monoclinic yttrium orthotantalate [C2/m]
functional: DFT-PBE
minimum distance from Ta to its nearest neighbors: 1.845 angstrom
longest Ta bond length in the first coordination shell: 2.273 angstrom